We ran LAK on r2SCAN geometries on an H atom (of a hydroxyl; nearest O at 0.995 and 1.72 Å; its O has Zn at 1.99 Å (which has 4 O), Zn at 2.01 Å (4 O), Zn at 2.02 Å (4 O)) at interstitial H (charge +1; as a hydroxyl; nearest metals Zn at 2.5 Å, Zn at 2.5 Å, Zn at 2.5 Å, Zn at 2.6 Å and Zn at 2.7 Å) in amorphous In-Zn oxide (In:Zn = 1:3) (remark: such values missed their lab check, which had only other elements; a learned potential made the glass) and found that its NQCC C_Q for ²H is 0.206 MHz and its asymmetry ηQ of the quadrupole coupling tensor is 0.02. We ran HSE06 on r2SCAN geometries on an H atom (of a hydroxyl; nearest O at 0.977 and 1.97 Å; its O has In at 2.08 Å (which has 4 O), In at 2.18 Å (6 O)) at interstitial H (charge -1; as a hydroxyl; nearest metals In at 2.6 Å, Zn at 2.7 Å, In at 2.7 Å, Ga at 3.0 Å and Ga at 3.1 Å) in amorphous InGaZnO4 of low density (4.75 g/cm³) (remark: such values missed their lab check, which had only other elements; a learned potential made the glass; metals trap two of the electrons, and in HSE06 such forms are almost never as stable as charge +1) and found that its NQCC C_Q for ²H is 0.258 MHz and its asymmetry ηQ of the quadrupole coupling tensor is 0.07. When an H atom (of a hydroxyl; nearest O at 0.984 and 1.78 Å; its O has In at 2.24 Å (which has 5 O), In at 2.26 Å (6 O), In at 2.32 Å (6 O)) at interstitial H (charge -1; as a hydroxyl; nearest metals In at 2.3 Å, Zn at 2.5 Å, In at 2.6 Å, Zn at 2.8 Å and In at 2.9 Å) in amorphous In-Ga-Zn oxide (In:Ga:Zn = 4:2:3) is calculated with r²SCAN (remark: such values missed their lab check, which had only other elements; a learned potential made the glass; metals trap two of the electrons, and in HSE06 such forms are almost never as stable as charge +1; includes a lasting rearrangement of the glass), the NQCC C_Q for ²H is 0.239 MHz and the asymmetry ηQ of the quadrupole coupling tensor is 0.02. When an H atom (neighbours Zn at 1.66 Å (which has 4 O), In at 2.01 Å (5 O); nearest O at 2.66 and 2.69 Å) at an O vacancy holding one H (charge -1; as H on metal; the missing O was bonded to 2 In and 2 Zn; nearest metals Zn at 2.0 Å, In at 2.3 Å, In at 2.4 Å, Ga at 2.5 Å and Zn at 2.6 Å) in a-InGaZnO (In:Ga:Zn = 3:1:1) is calculated with LAK on r2SCAN geometries (remark: such values missed their lab check, which had only other elements; a learned potential made the glass; it may ionize in a larger cell; metals trap two of the electrons, and in HSE06 such forms are almost never as stable as charge +1), the NQCC C_Q for ²H is 0.046 MHz and the asymmetry ηQ of the quadrupole coupling tensor is 0.56.